Computed values

Within DFT-PBEsol, InAl3As3P [Pm] is found to have a volume per atom of 23 A^3/atom.
A neutral vacancy on the Ni sublattice (V_Ni) (site 1 of 3) in Y2Ni4Ge3Si [P-4m2] (supercell of 30 atoms) was studied in DFT-PBEsol, where its density of states N(E) averaged over approximately EF ± 0.4 eV equals 0.522 states/eV per atom.
Within rev-vdW-DF2, a neutral Te vacancy (site 1 of 2) in Rh2Te [P31m] (27-atom cell) is found to have a density of states N(E) averaged over approximately EF ± 0.4 eV of 1.101 states/eV per atom.
Pd substituting for V in Y2V2O7 [Fd-3m] (1 in 8) was studied in DFT (r2SCAN), where its substitutional energy equals 5.9 eV.
Ag2HgBr4 [I-4] was studied in PBEsol0, where its calculated band gap equals 3.0 eV.
Within hybrid DFT (HSE06), the (110) surface of Cd2ZnSSe2 [Cmc21] (6.2 Å film) is found to have a calculated band gap of 2.6 eV.
Within DFT (LDA), NbMo2N3 [P6322] is found to have a density of states N(E) averaged over approximately EF ± 0.4 eV of 0.450 states/eV per atom.
Si on the Ga site (Si_Ga) in RuPdGaAl [F-43m] (substitution level 1/8) was studied in OFR2, where its density of states N(E) averaged over approximately EF ± 0.4 eV equals 0.411 states/eV per atom.
Fe substituting for Mo in V3W3Mo [P-1] (1 in 4) was studied in DFT (r2SCAN), where its density of states N(E) averaged over approximately EF ± 0.4 eV equals 0.661 states/eV per atom.
A neutral vacancy on the Yb sublattice (V_Yb) in YbCuSb [P63/mmc] (supercell of 24 atoms) was studied in hybrid DFT (HSE06) (remark: doubtful), where its density of states N(E) averaged over approximately EF ± 0.4 eV equals 0.456 states/eV per atom.
Zn substituting for Ga in BaSrGa4O8 [Imm2] (1 in 8) was studied in r2SCAN+rVV10, where its net μ_spin per cell equals 1 Bohr magnetons and its largest on-site spin moment equals 0.367 Bohr magnetons.
Within DFT (r2SCAN), La2Ir2RuNi [C2/m] is found to have a density of 12.45 g/cc, an average nearest-neighbour interatomic distance of 2.788 Å, a cell parameter a of 9.045 Å, a b-axis length of 5.485 Å, a c-axis lattice parameter of 5.328 Å and a conventional unit cell angle β of 124.0 deg.
RhClI2 [C2/m] was studied in rVV10, where its ΔEf equals -0.7 eV/atom.
the MgAs2O6 (11-20) surface [P-31m] (7.2 Å thick layer) was studied in HSEsol, where its calculated band gap equals 3.8 eV.
Within DFT-PBEsol, the Ca3La4 (101) surface [I4/mmm] (3.7 Å thick layer) (remark: doubtful: the cells may differ in a second way, such as a distortion that only some of them made, so their differences needn't come from the stated change) is found to have a density of states N(E) averaged over approximately EF ± 0.2 eV of 1.766 states/eV per atom.
Ge on the N site (Ge_N) in La5NO2S4 [P-1] (substitution level 1/4) was studied in r2SCAN+D3(BJ)-ATM, where its calculated maximum gap around the Fermi energy equals 0.715 eV and its calculated energy gap between occupied and unoccupied states equals 0.358 eV.
Within HISS, Ge substituting for Si (next to 4 Hf, 4 Nb and 1 Zr) in HfZrNb2Si2 [I4mm] (1 in 10) is found to have a density of states N(E) averaged over approximately EF ± 0.4 eV of 0.378 states/eV per atom.
A neutral vacancy on the Ge sublattice (V_Ge) (site 2 of 7) in SnGe7Si4 [Pm] (24-atom cell, chemical potentials of the pure elements) was studied in r2SCAN-L (remark: doubtful: it includes the strain energy of another functional's geometry), where its formation energy equals 2.2 eV.
Within BEEF-vdW, SrPtPoO6 [P312] is found to have a calculated energy gap between occupied and unoccupied states of 0.863 eV.
A (110)-oriented slab of Ag3Cu (thickness ≈ 8 Å, indexed as {100} in the underlying cubic cell, Au substituted for the outermost Ag) was studied in hybrid DFT (HSE06) (remark: doubtful), where its density of states N(E) averaged over approximately EF ± 0.2 eV equals 0.294 states/eV per atom.
Within hybrid DFT (HSE06), Pd7B3 [P63mc] is found to have a density of states N(E) averaged over approximately EF ± 0.4 eV of 0.263 states/eV per atom.
A neutral Si vacancy in GeSi4O10 [F222] (30-atom cell, from the pure elements) was studied in DFT (LDA) (remark: doubtful: it includes the strain energy of another functional's geometry), where its formation energy equals 13.4 eV.
A neutral native W interstitial (W_i) in TaWMoP3 [R3] (supercell of 24 atoms) was studied in SG4, where its density of states N(E) averaged over approximately EF ± 0.4 eV equals 0.438 states/eV per atom.
Within DFT-PBEsol, neutral H in an interstitial position (H_i) in Na2NiPbO4 [P2/m] (supercell of 32 atoms) (remark: doubtful: the moment doesn't fit the electron count, so bands are partly filled on this k-mesh) is found to have a calculated energy gap between occupied and unoccupied states of 0.000 eV.
the Sc2BiSbO8 (010) surface [Cmmm] (6.9 Å thick layer) was studied in r2SCAN+D3(BJ)-ATM, where its electron affinity χ equals 6.2 eV.
Within DFT-PBEsol, the CrAs2 (110) surface [Cmc21] (8.8 Å thick layer) (remark: doubtful) is found to have a work function Φ of 4.1 eV.
Hf on the Pt site (Hf_Pt) in PtTe2 [P-3m1] (substitution level 1/9) was studied in PET-OMAD-S (machine-learned potential), where its substitutional energy equals 0.1 eV.
Within SG4, the (110) surface of Sc5PtIn4 [P4/mmm] (9.2 Å film) is found to have a density of states N(E) averaged over approximately EF ± 0.2 eV of 0.808 states/eV per atom.
Within DFT (r2SCAN), HfSi2 [P21/m] is found to have a density of states N(E) averaged over approximately EF ± 0.4 eV of 0.268 states/eV per atom, a Voigt–Reuss–Hill shear modulus of 98.85 GPa, a polycrystalline Young's modulus (Hill) of 238.1 GPa, a Poisson's ratio (Hill) of 0.204, a polycrystalline P-wave velocity of 5.757 km/s and a polycrystalline shear wave velocity of 3.510 km/s.
Within r2SCAN+rVV10, NiGaSnSiO6 [R3] (remark: doubtful: it includes the strain energy of another functional's geometry) is found to have a ΔEf of -1.9 eV/atom.
Within BLYP, Sb on the Cd site (Sb_Cd) in rock-salt CdS (dopant: Sb, 25%) is found to have a calculated energy gap between occupied and unoccupied states of 0.000 eV.
Within BEEF-vdW, Mn on the Cu site (Mn_Cu) in AuCu3 [P63/mmc] (substitution level 1/18) is found to have a spin polarization around the Fermi energy of -8.40 %, a net μ_spin per cell of 3.909 Bohr magnetons and a largest on-site spin moment of 3.780 Bohr magnetons.